We ran GGA-PBEsol on trigonal CsFeO₆I (P312) (at 5 GPa) and found that its net magnetic moment is 0.22 μB per atom. When monoclinic Co₃NiAl₂ (Cm) is calculated with r2SCAN meta-GGA, the net magnetic moment is 0.82 μB per atom.